Calculated properties

compound; symmetry; case; functional; remark; result
Cu2HgIn2S5; P1; Zn substituting for In (site 1 of 2), 1 in 8; DFT-r2SCAN; -; calculated energy of the lowest unoccupied state relative to the highest occupied state 0.000 eV
Sn3PtS4Se4; P3m1; neutral Sn-on-Se antisite (site 4 of 4), 48-atom cell; DFT-HSE06; -; calculated energy of the lowest unoccupied state relative to the highest occupied state 0.000 eV
ilmenite CdSnO3; R-3; Cu substituting for Cd, 1 in 8; DFT-HSE06; -; "calculated energy of the lowest unoccupied state relative to the highest occupied state 2.559 eV; total magnetization of the cell 1 μB; maximum atom-resolved spin moment 0.814 μB"
Ga₇P₃As₃Sb; Cm, No. 8; neutral Sb_{As} (site 3 of 3), supercell size: 42 atoms; TM; -; calculated energy of the lowest unoccupied state relative to the highest occupied state 0.069 eV
Li2Ti6O13; C2/m; N substituting for O (site 2 of 7), 7.69% N; PBE0; -; "calculated energy of the lowest unoccupied state relative to the highest occupied state 2.390 eV; total magnetization of the cell 1 μB; maximum atom-resolved spin moment 0.618 μB"
AsTe₂; C2/m, No. 12; Br_{Te} (3-fold site), sublattice concentration 1/24; DFT-HSE06; doubtful: the cells may differ in a second way, such as a distortion that only some of them made, so their differences needn't come from the stated change; calculated energy of the lowest unoccupied state relative to the highest occupied state 0.000 eV
TiSn₃S₆Se₂; P3m1, No. 156; neutral V_{Sn} (site 3 of 3), supercell size: 36 atoms; TASK; -; calculated energy of the lowest unoccupied state relative to the highest occupied state 0.000 eV
In₃AlP₂As₂; P3m1, No. 156; neutral V_{As} (next to 4 In), supercell size: 32 atoms; DFT-PBEsol; doubtful: the moment doesn't fit the electron count, so bands are partly filled on this k-mesh; calculated energy of the lowest unoccupied state relative to the highest occupied state 0.000 eV
chalcopyrite CdGeAs2; I-42d; Y substituting for Cd, 1 in 10; DFT (LDA); -; calculated energy of the lowest unoccupied state relative to the highest occupied state 0.000 eV
CaScAuTe₃; P2₁/m, No. 11; Pb_{Sc}, sublattice concentration 1/4; DFT-PBEsol; -; calculated energy of the lowest unoccupied state relative to the highest occupied state 0.000 eV
Mn₂CoAl; F4̄3m, No. 216; Pt_{Al}, sublattice concentration 1/8; DFT-PBEsol; doubtful: the moment doesn't fit the electron count, so bands are partly filled on this k-mesh; calculated energy of the lowest unoccupied state relative to the highest occupied state 0.000 eV
HfVO₄; C2/m, No. 12; S_{O} (site 1 of 4), sublattice concentration 1/24; vdW-DF2; -; calculated energy of the lowest unoccupied state relative to the highest occupied state 0.519 eV